Computed values

We ran RPBE + transition-state theory with a kT/h prefactor on a Si dangling bond (three C back bonds) near the interface of SiO2 with the polar faces of 4H-SiC (0.8 Å into the 4H-SiC from interface 1, the Si face, (0001), of 4H-SiC against SiO2, total charge 0, reaction: Si-F → bare Si + F in a nearby bond) (remark: one path at one site in one model; the bonds that change differ from those named; not checked against measurements) and found that its log10 of the forward rate per second (at 125 °C) is -7.0, its log10 of the forward rate per second (at 400 °C) is 1.4, its log10 of the reverse rate per second (at 125 °C) is 9.5 and its log10 of the reverse rate per second (at 400 °C) is 11.1.